Computed values

Ir (111)/ZnAl2O4 (001) interface by r2SCAN+rVV10 with HSE06 band edges => barrier height ΦBn 3.28 eV
IrO2 (101) [P4_2/mnm] contact on Mg2PN3 (100) [Cmc2_1] by r2SCAN+rVV10 with HSE06 band edges (remark: this method failed a lab check: a barrier's change between two metals on one substrate) => barrier height ΦBn 3.71 eV, barrier height ΦBp 1.44 eV
TiSi/Si (110) Schottky junction, with interfacial Te by r2SCAN with HSE06 band edges (remark: this method failed its lab check) => barrier height ΦBn 0.26 eV, barrier height ΦBp 0.85 eV
CoSi on O-terminated diamond(001) by r2SCAN with HSE06 band edges (remark: this method failed its lab check) => barrier height ΦBn 2.71 eV, barrier height ΦBp 2.59 eV